Simulation summary

According to PET-OMat-S (machine-learned potential), Cs2CaMn2Te4 [C2/m] (remark: not the ground state) has a VRH shear modulus G of 10.67 GPa, a Hill-averaged Young's modulus of 26.79 GPa, a Hill-averaged Poisson ratio of 0.255, a v_L (polycrystal) of 2.686 km/s, a v_t (polycrystal) of 1.541 km/s and a Debye characteristic temperature from elastic data of 151.6 K. According to PET-MAD-S 1.6 (machine-learned potential), HgBe4SSe4 [R3m] has a VRH shear modulus G of 42.02 GPa, a Hill-averaged Young's modulus of 104.8 GPa, a second-order elastic constant C11 of 120.5 GPa, a second-order elastic constant C12 of 35.71 GPa, a second-order elastic constant C13 of 37.40 GPa and a second-order elastic constant C33 of 167.2 GPa. At the PET-OMat-S (machine-learned potential) level, PbSnTe2 [P4/mmm] shows a VRH shear modulus G of 19.14 GPa, a Hill-averaged Young's modulus of 49.09 GPa, a second-order elastic constant C11 of 62.28 GPa, a second-order elastic constant C12 of 42.31 GPa, a second-order elastic constant C13 of 7.64 GPa and a second-order elastic constant C33 of 98.30 GPa. At the SevenNet-0 (machine-learned potential) level, Ni5GaAs [P4/mmm] shows a VRH shear modulus G of 49.16 GPa, a Hill-averaged Young's modulus of 135.7 GPa, a second-order elastic constant C11 of 221.6 GPa, a second-order elastic constant C12 of 158.4 GPa, a second-order elastic constant C13 of 178.8 GPa and a second-order elastic constant C33 of 236.1 GPa.